DFT results

GFN1-xTB (tight binding) gives Sn2Ge5C [Cmm2] (+0.8% (100) biaxial strain) an energy relative to the unstrained cell of 1.083 meV/atom and a mean in-plane stress, positive in tension of 0.777 GPa.